DFT results

According to DFT (r2SCAN), the Σ39 (752)[-111] symmetric tilt grain boundary in diamond-cubic Si (remark: from thin grains and few k-points, so it can be tenths of an eV off) has a highest occupied level relative to the bulk VBM of -0.05 eV and a lowest unoccupied level measured from the bulk CBM of 0.20 eV.